Simulation summary

1. TiCl4 on fluorinated α-Al2O3(0001), bridging F density 15.3 × 10¹⁴ cm⁻², non-dissociative adsorption, θ = 0.73 nm⁻²: r²SCAN+rVV10 shortest nonbonded distance from adsorbate Cl to surface F 3.24 Å, largest change in Ti-Cl bond length on adsorption 0.001 Å